HfTaAs2 in P-6m2, (11-24) surface by r2SCAN+rVV10 -> surface energy γ 1.95 J/m^2
Mg3GeSb4(BF4)4F18 in P1 by r2SCAN, static, by perturbation theory -> largest static nonlinear optical coefficient d for parallel polarisations 1.60 pm/V, static Kurtz–Perry effective NLO coefficient dKP 0.91 pm/V
V3GaC2 in P63/mmc by r2SCAN -> mass density 6.31 g/cm³, energy above the convex hull of competing phases -4 meV atom⁻¹, crystal binding energy relative to isolated atoms 5.95 eV atom⁻¹, density of states at the Fermi level 0.57 per eV per atom
AgInGeSe4 in I-4 by r2SCAN+rVV10 -> cell volume per atom 25.9 Å³ per atom
(150)-oriented Lu3SiSe2 surface in Immm by r2SCAN -> workfunction 3.06 eV
(301)-oriented Ac2InGe2 surface in P4/mbm by PBEsol -> workfunction 3.24 eV
(0001)-oriented CaInSi surface in P3m1 by r2SCAN -> surface energy γ 0.65 J/m^2
stannite-type Cu2CdSiTe4 by r2SCAN -> cell volume per atom 28.0 Å³ per atom
LiMg11HgAu5Al6O24 in P-1 by r2SCAN with independent particles and HSE06's gap -> polarization-dependent absorption edge shift 2.06 eV, independent-particle electronic dielectric constant 4.97, maximum theoretical power conversion efficiency (PCE) of a solar absorber layer 500 nm thick 11.9 %
In2B3Se3 in P-1 by HSE06 -> computed VBM–CBM gap 1.18 eV
Dy6MoO12 in P21/c by r2SCAN (remark: 4f moments left out) -> magnetization M 0.00 μB per atom
CoNb2O6 in P42/mnm by r2SCAN+U, with HSE06's ε∞ -> highest zone-centre vibrational frequency including the LO shift 858 1/cm, refractive index for light polarised along the slowest principal axis 2.40
Föppl-structure Li2O2, temperature: 300, grain: 20 by r2SCAN -> phonon thermal conductivity along the c axis at room temperature from r2SCAN Boltzmann transport calculations 5.67 W/(m K)
Mo2O in I41/amd by r2SCAN -> mass density 9.44 g/cm³, energy above the convex hull of competing phases 522 meV atom⁻¹, crystal binding energy relative to isolated atoms 5.23 eV atom⁻¹, density of states at the Fermi level 0.62 per eV per atom
Bi3As in R-3m by r2SCAN+rVV10 -> shear elastic modulus 18 GPa, Young's modulus E 45 GPa
ScZrCN in P4/mmm by r2SCAN -> magnetization M 0.00 μB per atom